Simulation summary

## rhombohedral PtAl4Si (space group R-3m), (10-10) face, 7.3-Å-thick slab
N12 results
WF: 4.09 eV

## tetragonal Y4PtIn3 (space group P4/mmm), (1 1 0) face, 7.5-Å-thick slab
DFT (r2SCAN) results
WF: 3.63 eV

## ruthenium(III) iodide, point defect Co_Ru in a sheet, site fraction 1/8
DFT-PBEsol results
WF: 5.17 eV

## orthorhombic NbFeGe (space group Pnma), (0 1 0) face, 7.6-Å-thick slab
vdW-DF results
WF: 4.21 eV

## MgScZr2 (space group P4mm), (110) surface, 4.5 Å film
rev-vdW-DF2 results
WF: 3.68 eV

## tetragonal W3Mo (space group P4/nmm), (1 0 0) face, 6.3-Å-thick slab
hybrid DFT (HSE06) results
WF: 3.91 eV

## Sc2Mn2Ga2C (space group C2/m), (100) surface, 8.7 Å film
DFT (r2SCAN) results
WF: 4.05 eV

## tetragonal Ti4TaRu3Al2 (space group P4mm), (1 1 0) face, 6.4-Å-thick slab
hybrid DFT (HSE06) results
WF: 4.60 eV

## TaMo3S4Se4 (space group Pm), sheet, 1 layer
rVV10 results
remark: doubtful
WF: 5.51 eV

## hexagonal Mg3Y3Zn2Al (space group P-62m), (10-10) face, 19.7-Å-thick slab
hybrid DFT (HSE06) results
WF: 3.16 eV

## trigonal La2Pt6Zn (space group P-3m1), (0001) face, 18.2-Å-thick slab
hybrid DFT (HSE06) results
remark: doubtful
WF: 4.78 eV

## Ta2VRu5 (space group Pbam), (100) surface, 8.0 Å film
DFT-PBEsol results
WF: 4.26 eV

## tetragonal La3Ni2N3P2 (space group I4/mmm), (1 0 0) face, 5.7-Å-thick slab
r²SCAN+rVV10 results
WF: 2.66 eV

## Sb2Te5, neutral point defect V_Sb in a sheet, 35-atom simulation cell
DFT-PBEsol results
WF: 4.33 eV

## orthorhombic Pt3Ni (space group Pmmm), (1 1 0) face, 8.8-Å-thick slab
hybrid DFT (HSE06) results
WF: 5.26 eV

## trigonal Ni2AgCuIn2 (space group P3m1), (11-20) face, 4.3-Å-thick slab
DFT-PBEsol results
WF: 4.24 eV

## rhombohedral TiHf2NbC4 (space group R3m), (11-20) face, 4.8-Å-thick slab
DFT (r2SCAN) results
WF: 3.77 eV

## Cu5Zn2Al, (100)-oriented film, t_film ≈ 7 Å, surface ∥ parent {110}_tet, In replacing the outermost Al
hybrid DFT (HSE06) results
WF: 4.30 eV

## rhombohedral MgSc4AgZn2 (space group R-3m), (11-20) face, 11.9-Å-thick slab
DFT (LDA) results
WF: 3.22 eV

## Sc3Zr2N4 (space group R-3m), (10-11) surface, 5.5 Å film
DFT (r2SCAN) results
WF: 3.54 eV

## Ca2Pd4InSn, (10-10)-oriented film, ≈8 Å thick, Ca → Eu substitution at the outermost Ca sites
hybrid DFT (HSE06) results
WF: 3.25 eV

## hexagonal RhZn2Ga (space group P63/mmc), (11-20) face, 10.4-Å-thick slab
DFT (r2SCAN) results
WF: 4.59 eV

## orthorhombic Ca4AuSnN2 (space group Amm2), (0 1 0) face, 5.2-Å-thick slab
DFT-PBEsol results
WF: 3.06 eV

## orthorhombic Ca2PdCuAl4 (space group Amm2), (0 1 0) face, 8.3-Å-thick slab
vdW-DF2 results
WF: 4.08 eV